Calculated properties

Compound & Space group & System & Functional & Result \\
\hline
HfTi$_{3}$MoTe$_{10}$ & P3m1, #156 & - & r2SCAN+rVV10 & density of electronic states g(E) within roughly 0.4 eV on either side of the Fermi level 0.491 states/eV per atom \\
SrGaP$_{2}$O$_{8}$ & C2/m, #12 & - & LAK & density of electronic states g(E) within roughly 0.4 eV on either side of the Fermi level 0.618 states/eV per atom \\
MnCr$_{6}$Al$_{6}$ & Immm, #71 & - & DFT (PBEsol) & density of electronic states g(E) within roughly 0.4 eV on either side of the Fermi level 0.840 states/eV per atom; maximum atom-resolved spin moment 3.285 μ_B \\
BiO$_{2}$ & P4$_{2}$/mnm, #136 & initially in the rutile phase & MS-B86bl & density of electronic states g(E) within roughly 0.4 eV on either side of the Fermi level 0.360 states/eV per atom \\
YZrTiNi$_{9}$ & R3m, #160 & (0001)-plane biaxial strain: +2% & r2SCAN meta-GGA & density of electronic states g(E) within roughly 0.4 eV on either side of the Fermi level 1.048 states/eV per atom; strain energy E$_{s}$ 10.41 meV atom⁻¹; mean biaxial stress (tension positive) 6.078 GPa \\
LiNi$_{2}$ & Imma, #74 & - & HSE12s & density of electronic states g(E) within roughly 0.4 eV on either side of the Fermi level 0.274 states/eV per atom; DOS spin polarization near E$_{F}$ -9.54 %; maximum atom-resolved spin moment 1.009 μ_B \\
MgHf$_{4}$TiNi$_{6}$ & Imm2, #44 & - & DFT (PBEsol) & density of electronic states g(E) within roughly 0.4 eV on either side of the Fermi level 0.791 states/eV per atom \\
MgNi$_{2}$O$_{5}$ & Cmcm, #63 & ferromagnetic & vdW-DF & density of electronic states g(E) within roughly 0.4 eV on either side of the Fermi level 0.480 states/eV per atom; DOS spin polarization near E$_{F}$ -24.71 %; maximum atom-resolved spin moment 0.971 μ_B \\